Simulation summary

Compound, Symmetry, Case, Theory, Remark, Result
rhombohedral AlGa₄NP₄, "R3m, rhombohedral", (0001) in-plane biaxial strain of -1.5%, rMS-RPBEl, -, "energy relative to the unstrained cell 5.355 meV/atom; mean in-plane stress, positive in tension -3.141 GPa"
In2B2Al3As7, R3m, -2% biaxial strain in the (0001) plane, PBEsol, -, "energy relative to the unstrained cell 8.121 meV/atom; mean in-plane stress, positive in tension -3.057 GPa"
Ga4Al3P3Sb4, R3m, -0.8% biaxial strain in the (0001) plane, SevenNet-0 (machine-learned potential), -, "energy relative to the unstrained cell 0.875 meV/atom; mean in-plane stress, positive in tension -0.690 GPa"
Ga5Al3P8, Amm2, -2% uniaxial strain along [001], r²SCAN, -, "energy relative to the unstrained cell 2.607 meV/atom; uniaxial stress, positive in tension -1.962 GPa"
monoclinic tungsten arsenide WAs₂, "C2/m, monoclinic", (001) in-plane biaxial strain of +0.8%, PET-OMAD-S (machine-learned potential), -, "energy relative to the unstrained cell 1.514 meV/atom; mean in-plane stress, positive in tension 1.801 GPa"
monoclinic VFe₂Pt₂ intermetallic, "C2/m, monoclinic", uniaxial [010] strain of -1%, PET-OMat-S (machine-learned potential), -, "energy relative to the unstrained cell 0.365 meV/atom; uniaxial stress, positive in tension -0.850 GPa"
hexagonal strontium calcium tin silicide Sr₆Ca₆SnSi₅, "P6̄, hexagonal", (0001) in-plane biaxial strain of -0.75%, PBEsol, -, "energy relative to the unstrained cell 0.887 meV/atom; mean in-plane stress, positive in tension -0.584 GPa"
CdIn2SiO6, R3, "+4.5% uniaxial strain along [0001], other dimensions held", r²SCAN, -, "energy relative to the unstrained cell 17.09 meV/atom; uniaxial stress, positive in tension 11.02 GPa"
orthorhombic C₂H₆Cl₅TaTe, "Cmc2₁, orthorhombic", shear strain of +1.8% between the [010] and [001] directions, rVV10, -, energy relative to the unstrained cell 0.116 meV/atom; shear stress 0.119 GPa
cubic TaMnCoAl intermetallic, "F4̄3m, cubic", (110) in-plane biaxial strain of +0.8%, r²SCAN, -, "energy relative to the unstrained cell 2.366 meV/atom; mean in-plane stress, positive in tension 3.638 GPa"
monoclinic Ru₃CoCu₆Al₂ intermetallic, "Cm, monoclinic", "+4.5% strain along [010], no Poisson relaxation", r²SCAN, doubtful, "energy relative to the unstrained cell 22.30 meV/atom; uniaxial stress, positive in tension 12.13 GPa"
tetragonal Rb₂GeClBr₅, "I4mm, tetragonal", (001) in-plane biaxial strain of +2.4%, PBEsol, -, "energy relative to the unstrained cell 1.714 meV/atom; mean in-plane stress, positive in tension 0.367 GPa"